zinc blende gallium(III) nitride (F-43m), (110) surface, film 6.4 angstroms in thickness by DFT-PBE -> ionization potential (IP) 5.83 eV; vs measured: GaN (P63mc): ionisation energy 7.5 eV (p-type; sum of electron affinity and band gap)
GaAlP2 (P3m1), (11-20) surface, film 5.7 angstroms in thickness by SCAN -> ionization potential (IP) 5.98 eV
BaLa2HfO6, (001) film, about 9 Å thick (on the ordered crystal's own axes), with Bi for the outermost La by r2SCAN+rVV10 -> ionization potential (IP) 5.49 eV
aluminum orthophosphate (P21), (001) surface, film 9.0 angstroms in thickness by DFT-PBE -> ionization potential (IP) 7.83 eV
Hf4ZrSe10 (C2/m), sheet, 1 layer by PBE+D3(BJ) -> ionization potential (IP) 5.48 eV
Pb2STe (R-3m), (11-20) surface, film 8.9 angstroms in thickness by LAK -> ionization potential (IP) 4.80 eV
WSeTe, neutral selenium vacancy (VSe) in a sheet, supercell size: 36 atoms by DFT-HSE06 -> ionization potential (IP) 5.17 eV
rock salt NaCl, (110) surface, film 4.0 angstroms in thickness by MS2 -> ionization potential (IP) 6.80 eV; vs measured: NaCl (Fm-3m): ionisation energy 8.54 eV (photoelectric threshold)
Ge2TeSe, 2D sheet by DFT-PBE -> ionization potential (IP) 4.36 eV
wolframite indium orthotantalate, (010) surface, film 5.8 angstroms in thickness by HSE06@PBE -> ionization potential (IP) 8.39 eV
silver diphosphide (P21/c), (001) surface, film 10.7 angstroms in thickness by DFT-PBEsol -> ionization potential (IP) 5.15 eV
AuBr (P42/ncm), sheet, 2 layers by DFT (LDA) -> ionization potential (IP) 5.29 eV
fluorite cadmium(II) fluoride (Fm-3m), (111) surface, film 9.5 angstroms in thickness by DFT-PBE -> ionization potential (IP) 8.28 eV; vs measured: CdF2 (Fm-3m): ionisation energy 11.7 eV (photoemission threshold, UPS)
InGaSSe (P63mc), sheet, 1 layer by rev-vdW-DF2 (remark: doubtful) -> ionization potential (IP) 6.08 eV
Zn3SSe2 (Cmc21), (100) surface, 11.7 Å film by DFT-PBEsol -> ionization potential (IP) 5.89 eV
Li2SnN2 (P-3m1), (11-20) surface, film 8.1 angstroms in thickness by revPBE+D3(BJ) -> ionization potential (IP) 4.12 eV
α-trilithium nitride, (10-10) surface, film 12.5 angstroms in thickness by r2SCAN+D3(BJ) -> ionization potential (IP) 2.84 eV
NaInF4 (R-3m), (11-20) surface, film 7.8 angstroms in thickness by DFT (LDA) -> ionization potential (IP) 8.46 eV
tolbachite (cupric chloride), 2D sheet, 1L by PBEsol+D3 -> ionization potential (IP) 6.34 eV
HfPtS2Se2 (Imm2), (110) surface, film 15.8 angstroms in thickness by DFT-r2SCAN -> ionization potential (IP) 5.83 eV
NbNO (I41md), (110) surface, film 5.6 angstroms in thickness by HSE06@PBE -> ionization potential (IP) 7.17 eV
LiBeAs (P4/nmm), (100) surface, 14.9 Å film by SCAN -> ionization potential (IP) 4.33 eV
In3Al2P3As2 (R3m), (11-20) surface, film 6.1 angstroms in thickness by DFT-PBEsol -> ionization potential (IP) 5.34 eV
Li2TaNbO6 (R-3), (11-20) surface, film 5.2 angstroms in thickness by DFT-PBE (remark: doubtful: the cells may differ in a second way, such as a distortion that only some of them made, so their differences needn't come from the stated change) -> ionization potential (IP) 6.65 eV